{"formula": "Ge7S5SeTe", "sg": "R3m", "xc": "r²SCAN", "remark": "doubtful: it relaxed to a cell whose proportions differ from the given one's by over 8%", "Debye temperature (elastic) [K]": 245.2}
{"formula": "zirconium digermanide (ZrGe₂)", "sg": "Fddd", "xc": "r²SCAN", "formation energy per atom [eV/atom]": -0.54}